RhPd3 [I4/mmm], (100) surface, 5.8 Å film; PBEsol; spin polarisation in the vicinity of the Fermi level 0.03 %; maximum local spin moment 0.427 μB
cubic MnIrCoAl(110) surface [F-43m], 4.1 Å film; HSE06 (remark: doubtful); spin polarisation in the vicinity of the Fermi level 14.06 %
CaRuFeSi2 [I-4m2], neutral Ru vacancy, 25-atom cell; PBEsol; spin polarisation in the vicinity of the Fermi level -20.91 %; M<sub>tot</sub> per cell 2.559 μB; maximum local spin moment 0.566 μB
orthorhombic VPd<sub>4</sub>Cu<sub>3</sub> [Pmma], Mo incorporated on the vanadium sublattice (Mo<sub>V</sub>), 1 in 4; r2SCAN; spin polarisation in the vicinity of the Fermi level 24.16 %; maximum local spin moment 1.704 μB
TmPt3 [Pm-3m], (111) surface, 4.7 Å film; r2SCAN; spin polarisation in the vicinity of the Fermi level -59.49 %; maximum local spin moment 1.677 μB
rhombohedral Co<sub>4</sub>NiCu<sub>2</sub>(11-20) surface [R3m], 3.7 Å film; WC (remark: doubtful); spin polarisation in the vicinity of the Fermi level -71.62 %
hexagonal Co<sub>2</sub>AgAl [P-6m2], Mg incorporated on the Ag sublattice (MgAg), 1 in 9; PBEsol (remark: doubtful); spin polarisation in the vicinity of the Fermi level -37.24 %; M<sub>tot</sub> per cell 12.47 μB; maximum local spin moment 0.833 μB
cubic Mo<sub>4</sub>GaS<sub>8</sub> [F-43m], W incorporated on the Mo sublattice (WMo), 6.25% W; PBEsol (remark: doubtful: the smearing may have much effect on the result); spin polarisation in the vicinity of the Fermi level -3.40 %; M<sub>tot</sub> per cell 1.419 μB; maximum local spin moment 0.084 μB
VCr8 [I4/mmm], (100) surface, 4.2 Å film; PBEsol (remark: doubtful); spin polarisation in the vicinity of the Fermi level 19.88 %; maximum local spin moment 1.984 μB
tetragonal Mg<sub>2</sub>CeSi<sub>2</sub> [P4/mmm]; PBEsol; spin polarisation in the vicinity of the Fermi level 30.87 %; maximum local spin moment 0.368 μB
Fe6CoPt2Ni [P4mm], (110) surface, 5.8 Å film; r2SCAN (remark: doubtful); spin polarisation in the vicinity of the Fermi level -60.69 %
tetragonal Zr<sub>2</sub>MnIr<sub>2</sub>NiAl<sub>2</sub> [P-4m2], neutral Ir vacancy (VIr) (site 1 of 2), 32-atom cell; r2SCAN (remark: doubtful); spin polarisation in the vicinity of the Fermi level 0.90 %; maximum local spin moment 3.485 μB
cubic Fr<sub>2</sub>CuF<sub>6</sub> [Fm-3m], neutral O at an interstitial site (O<sub>i</sub>), 36-atom cell; PBEsol; spin polarisation in the vicinity of the Fermi level 75.45 %; M<sub>tot</sub> per cell 2 μB; maximum local spin moment 2.014 μB
tetragonal FeZn<sub>2</sub>(110) surface [I4/mmm], 3.6 Å film; PBEsol (remark: doubtful); spin polarisation in the vicinity of the Fermi level -1.41 %
TiBiSe2 [P-6m2]; HSE06 (remark: doubtful); spin polarisation in the vicinity of the Fermi level 28.54 %
orthorhombic RbFe<sub>2</sub>Te<sub>3</sub> [C222<sub>1</sub>], Co incorporated on the Fe sublattice (CoFe), 1 in 8; r2SCAN; spin polarisation in the vicinity of the Fermi level 10.44 %; M<sub>tot</sub> per cell 1.081 μB; maximum local spin moment 3.303 μB